Simulation summary

With DFT-r2SCAN, we obtain for orthorhombic Zn4MgS3Te2 in Imm2, No. 44 (+2% uniaxial strain along [100], other dimensions held) a mean NN distance of 2.451 Å, a shortest bond length from Te to its first coordination sphere of 2.607 Å and a longest Te bond length in the first coordination shell of 2.751 Å. With DFT-r2SCAN, we obtain for cubic MoTa2Nb in F-43m, No. 216 (on the lattice of NbW2Mo) a mean NN distance of 2.764 Å and a ⟨dNN⟩ (Ta site, 8-fold coordination) of 2.764 Å. Calculations on SrWS4 in I41/a (on the lattice of CaWS4) with DFT-HSE06 yield a mean NN distance of 2.317 Å and a ⟨dNN⟩ (Sr site, 8-fold coordination) of 3.060 Å. Calculations on corundum-type vanadium sesquioxide in R-3c, No. 167 (-3.6% biaxial strain in the (10-10) plane, other dimensions held) with DFT-r2SCAN yield a mean NN distance of 1.908 Å, a shortest bond length from V to its first coordination sphere of 1.907 Å and a longest V bond length in the first coordination shell of 2.035 Å. Calculations on rhombohedral Hg7S2Se3Te2 in R3m, No. 160 (on the lattice of Cd7S2Se3Te2) with DFT-r2SCAN yield a mean NN distance of 2.635 Å and a ⟨dNN⟩ (Hg site, 4-fold coordination) of 2.681 Å. With DFT-PBEsol, we obtain for cubic La3Ge in Pm-3m, No. 221 (on the lattice of La3Sn) a mean NN distance of 3.499 Å and a ⟨dNN⟩ (Ge site, 12-fold coordination) of 3.499 Å. With DFT-r2SCAN, we obtain for In5GaAs6 in P-4m2 (on the lattice of In5GaP6) a mean NN distance of 2.515 Å and a ⟨dNN⟩ (As site, 4-fold coordination) of 2.526 Å. Calculations on AgMn2GaSe4 in I-42m (on the lattice of AgCd2GaSe4) with DFT-r2SCAN yield a mean NN distance of 2.527 Å and a ⟨dNN⟩ (Mn site, 4-fold coordination) of 2.602 Å. Calculations on orthorhombic MoV2O8 in Cmm2, No. 35 (-2.25% uniaxial strain along [010], other dimensions held) with DFT-r2SCAN yield a mean NN distance of 1.714 Å, a shortest bond length from Mo to its first coordination sphere of 1.690 Å and a longest Mo bond length in the first coordination shell of 1.880 Å. Calculations on tetragonal Zn4SeSPo2 in I-4, No. 82 (+3% uniaxial strain along [110], other dimensions held) with DFT-HSE06 yield a mean NN distance of 2.503 Å, a shortest bond length from Zn to its first coordination sphere of 2.401 Å and a longest Zn bond length in the first coordination shell of 2.785 Å. Calculations on monoclinic PbHfSr4O8 in P2/m, No. 10 (+2.25% shear strain between [001] and [010]) with DFT-r2SCAN yield a mean NN distance of 2.241 Å, a shortest bond length from Sr to its first coordination sphere of 2.484 Å and a longest Sr bond length in the first coordination shell of 2.929 Å. Calculations on rhombohedral mercury selenide in R3m, No. 160 (on the lattice of CdSe) with DFT-r2SCAN yield a mean NN distance of 2.656 Å and a ⟨dNN⟩ (Hg site, 4-fold coordination) of 2.656 Å. Calculations on 1T-tantalum disulfide (+2.4% biaxial strain in the (0001) plane, other dimensions held) with r2SCAN+D3(BJ) yield a mean NN distance of 2.480 Å, a shortest bond length from S to its first coordination sphere of 2.480 Å and a longest S bond length in the first coordination shell of 2.480 Å. With DFT-r2SCAN, we obtain for Ca2RhPt3 in R-3m (+4.5% shear strain between [1-100] and [0001]) a mean NN distance of 2.807 Å, a shortest bond length from Ca to its first coordination sphere of 3.099 Å and a longest Ca bond length in the first coordination shell of 3.306 Å. Calculations on rhombohedral Au3Na2KP2 in R-3m, No. 166 (+4.5% shear strain between [1-100] and [0001]) with DFT-HSE06 yield a mean NN distance of 2.663 Å, a shortest bond length from K to its first coordination sphere of 3.500 Å and a longest K bond length in the first coordination shell of 3.774 Å. Calculations on cubic GaPt3 in Pm-3m, No. 221 (on the lattice of Pt3Pb) with DFT-r2SCAN yield a mean NN distance of 2.894 Å and a ⟨dNN⟩ (Ga site, 12-fold coordination) of 2.894 Å. With DFT-HSE06, we obtain for indium vanadate-III (+0.75% shear strain between [010] and [001]) a mean NN distance of 1.766 Å, a shortest bond length from O to its first coordination sphere of 1.642 Å and a longest O bond length in the first coordination shell of 1.766 Å. Calculations on trigonal HgMnS2 in P3m1, No. 156 (on the lattice of CdHgS2) with DFT-HSE06 yield a mean NN distance of 2.534 Å and a ⟨dNN⟩ (Mn site, 4-fold coordination) of 2.522 Å. Calculations on Ta2Pd in P4/nmm (+1.5% shear strain between [001] and [100]) with DFT-r2SCAN yield a mean NN distance of 2.738 Å, a shortest bond length from Ta to its first coordination sphere of 2.703 Å and a longest Ta bond length in the first coordination shell of 3.296 Å. Calculations on tetragonal LiCa2SrN in P4/mmm, No. 123 (on the lattice of SrCa2AgN) with DFT-r2SCAN yield a mean NN distance of 2.666 Å and a ⟨dNN⟩ (Li site, 12-fold coordination) of 3.531 Å. Calculations on trigonal PtHfSSe3 in P3m1, No. 156 (+4.5% biaxial strain in the (0001) plane, other dimensions held) with HSE06+D3 yield a mean NN distance of 2.573 Å, a shortest bond length from S to its first coordination sphere of 2.573 Å and a longest S bond length in the first coordination shell of 2.573 Å. With DFT-r2SCAN, we obtain for trigonal In6PSb5 in P3m1, No. 156 (on the lattice of Ga6PSb5) a mean NN distance of 2.590 Å and a ⟨dNN⟩ (In site, 4-fold coordination) of 2.613 Å. With DFT-r2SCAN, we obtain for trigonal WGaCN in P3m1, No. 156 (on the lattice of AlWCN) a mean NN distance of 1.968 Å and a ⟨dNN⟩ (Ga site, 4-fold coordination) of 1.948 Å. Calculations on vacancy-ordered double perovskite Rb2SnBr6 in Fm-3m (+2.25% biaxial strain in the (001) plane, other dimensions held) with DFT-r2SCAN yield a mean NN distance of 2.898 Å, a shortest bond length from Br to its first coordination sphere of 2.622 Å and a longest Br bond length in the first coordination shell of 2.632 Å. Calculations on trigonal Zn3MgS3Se in P3m1, No. 156 (on the lattice of CdZn3S3Se) with DFT-r2SCAN yield a mean NN distance of 2.389 Å and a ⟨dNN⟩ (Mg site, 4-fold coordination) of 2.449 Å. With HSE06+D3, we obtain for trigonal PtZr2S6 in P-3m1, No. 164 (+3% uniaxial strain along [1-100], other dimensions held) a mean NN distance of 2.498 Å, a shortest bond length from Pt to its first coordination sphere of 2.396 Å and a longest Pt bond length in the first coordination shell of 2.417 Å. With DFT-r2SCAN, we obtain for monoclinic Hg2Ge2P3Sb in C2, No. 5 (on the lattice of Cd2Ge2P3Sb) a mean NN distance of 2.432 Å and a ⟨dNN⟩ (Hg site, 4-fold coordination) of 2.624 Å. Calculations on orthorhombic Hf2Ti2CN3 in Imm2, No. 44 (on the lattice of Ti2Nb2CN3) with DFT-r2SCAN yield a mean NN distance of 2.141 Å and a ⟨dNN⟩ (Hf site, 6-fold coordination) of 2.184 Å. With DFT-HSE06, we obtain for chalcopyrite magnesium silicon arsenide in I-42d, No. 122 (+3% biaxial strain in the (001) plane, other dimensions held) a mean NN distance of 2.470 Å, a shortest bond length from Mg to its first coordination sphere of 2.692 Å and a longest Mg bond length in the first coordination shell of 2.692 Å. Calculations on trigonal AlIn5As6 in P3m1, No. 156 (-2.25% uniaxial strain along [1-100], other dimensions held) with DFT-r2SCAN yield a mean NN distance of 2.569 Å, a shortest bond length from In to its first coordination sphere of 2.599 Å and a longest In bond length in the first coordination shell of 2.647 Å. With DFT-r2SCAN, we obtain for tetragonal Sn2Mn2Y in I4/mmm, No. 139 (on the lattice of YMn2Ge2) a mean NN distance of 2.640 Å and a ⟨dNN⟩ (Sn site, 5-fold coordination) of 2.522 Å. Calculations on TiSe2I2 in C2/m (on the lattice of ZrSe2I2) with HSE06+D3 yield a mean NN distance of 2.588 Å and a ⟨dNN⟩ (Ti site, 8-fold coordination) of 2.789 Å.